DFT results

1. HfO2(-111) (monoclinic, fluorinated, F coverage 18.3 nm⁻²), surface Hf atom (bonded to 4 O and 4 F; 2.4 Å below the adsorbate-free surface's top heavy atom; one of 3 alike) beside intact adsorbed SiMe3(NMe2), adsorption density 0.76 nm⁻²: HSE06 ΔSCF on r²SCAN+rVV10 geometries (remark: its lab check passed, but had no case like this; the surface is metastable, as it has a lower form; a bond of the surface opens; less sure for a transition metal in a compound) Hf 4f7/2 core-level shift with respect to the substrate line 0.91 eV